{"compound": "rhombohedral GeSi₅N₈", "space_group": "R3̄m, No. 166", "system": "at 6 GPa", "method": "HSE06@PBE", "calculated band gap [eV]": 3.7}
{"compound": "orthorhombic Sr₂InVS₆", "space_group": "Pmm2, No. 25", "system": "at 4 GPa", "method": "PET-OMAD-S (machine-learned potential)", "volume [Å³/atom]": 22}
{"compound": "Hg3S2Se", "space_group": "P3m1", "system": "at 4 GPa", "method": "LDA", "volume [Å³/atom]": 24}
{"compound": "tetragonal BeSeO₄", "space_group": "I4̄, No. 82", "system": "on the lattice of BeSO4", "method": "GW (G0W0@PBE)", "calculated smallest direct gap [eV]": 7.681}
{"compound": "cubic YTiFe₄", "space_group": "F4̄3m, No. 216", "method": "PBEsol", "remark": "doubtful", "volume [Å³/atom]": 14}
{"compound": "SnPtS2Se2", "space_group": "Pm", "method": "r2SCAN", "calculated band gap [eV]": 0.2}
{"compound": "In3GaSb4", "space_group": "P-43m", "method": "PBE", "volume [Å³/atom]": 35}
{"compound": "tetragonal SnCdSeTe", "space_group": "P4/mmm, No. 123", "method": "r2SCAN", "density [g/cm³]": 6.582, "mean distance to the nearest neighbour [Å]": 2.998, "lattice constant a [Å]": 4.240, "lattice constant c [Å]": 6.142, "mean distance from the Cd site to its 6 nearest neighbours [Å]": 3.022}